DFT results

## L10 NiCu
MACE-MPA-0 (machine-learned potential) results
elastic Debye temperature: 396.3 K

## ordered Ba0.5Sr0.5Si2 (C2221, No. 20)
PET-MAD-S 1.6 (machine-learned potential) results
elastic Debye temperature: 323.2 K

## GaSc2InO6 (R3)
MACE-MPA-0 (machine-learned potential) results
elastic Debye temperature: 545.9 K

## Li2BrCl (P4/mmm)
GGA-PBE results
elastic Debye temperature: 313.5 K

## ordered AlP0.2As0.8 (Imm2, No. 44)
PET-OMat-S (machine-learned potential) results
elastic Debye temperature: 405.5 K

## beryllium magnesium oxide Be2Mg3O5 (Imm2, No. 44)
MACE-MPA-0+D3(BJ) (machine-learned potential) results
elastic Debye temperature: 687.5 K

## Mg3CdO4 (Pm-3m)
PET-MAD-S 1.6 (machine-learned potential) results
elastic Debye temperature: 661.2 K

## strontium lead niobium oxide SrPbNb2O6 (Fm-3m, No. 225)
LDA results
elastic Debye temperature: 431.3 K

## SiSbAsO7 (P63, No. 173)
SevenNet-0 (machine-learned potential) results
elastic Debye temperature: 372.3 K

## barium metaniobate (P-31m, No. 162)
r²SCAN results
elastic Debye temperature: 357.6 K

## Sn2SiGe3 (Cm)
GGA-PBE results
elastic Debye temperature: 292.5 K

## molybdenum tungsten oxide MoW2O9 (P-3m1, No. 164)
PET-OMAD-S (machine-learned potential) results
elastic Debye temperature: 614.6 K

## LaZnPt4 intermetallic (Cmmm, No. 65)
SevenNet-l3i5 (machine-learned potential) results
elastic Debye temperature: 204.1 K

## In3PAs2 (Imm2, No. 44)
PET-OMAD-S (machine-learned potential) results
elastic Debye temperature: 248.8 K

## Ga2In2AsSb3 (Cm)
GGA-PBEsol results
remark: doubtful
elastic Debye temperature: 229.4 K

## Mg4SnSi3N8 (R3m)
PET-OMAD-S (machine-learned potential) results
elastic Debye temperature: 635.2 K

## hafnium niobium oxide HfNb3O8 (Pmmm, No. 47)
PET-OMat-S (machine-learned potential) results
elastic Debye temperature: 547.1 K

## Hf3Ti2N5 (C2/m)
GGA-PBE results
elastic Debye temperature: 574.6 K

## cesium rubidium calcium arsenide Cs4RbCa2As3 (I4/mmm, No. 139)
PET-MAD-S 1.6+D3(BJ) (machine-learned potential) results
elastic Debye temperature: 176.5 K

## ordered Zn0.5Cd0.5Te (P-4m2, No. 115)
LDA results
elastic Debye temperature: 194.3 K

## TcNi3 intermetallic (Pm-3m, No. 221)
GGA-PBEsol results
elastic Debye temperature: 444.9 K

## CsRbK2Nb4O12 (I4/mmm)
GGA-PBEsol results
elastic Debye temperature: 653.0 K

## Si3Ge5 (P-43m)
r²SCAN results
elastic Debye temperature: 446.9 K

## InGaAl2O6 (Cm)
MACE-MPA-0 (machine-learned potential) results
elastic Debye temperature: 560.9 K

## scandium indium aluminum nitride ScInAl2N4 (R-3m, No. 166)
GGA-PBE results
elastic Debye temperature: 756.9 K

## indium gallium aluminum arsenide In2GaAl2As5 (R3m, No. 160)
PET-OMAD-S+D3(BJ) (machine-learned potential) results
elastic Debye temperature: 281.3 K

## Ta8B3C (P422)
MACE-MPA-0 (machine-learned potential) results
elastic Debye temperature: 396.2 K

## Pb2RbAsBr2 (P-6m2, No. 187)
r2SCAN+rVV10 results
elastic Debye temperature: 155.3 K

## ordered W0.5Mo0.5Si2 (C2/m, No. 12)
GGA-PBE results
elastic Debye temperature: 660.5 K

## LiPSe2 (Cc, No. 9)
PET-MAD-S 1.6 (machine-learned potential) results
elastic Debye temperature: 238.3 K

## In3NPAs (Cm)
GGA-PBE results
elastic Debye temperature: 279.4 K

## BiSbSTe2 (Cm, No. 8)
MACE-MPA-0 (machine-learned potential) results
elastic Debye temperature: 109.7 K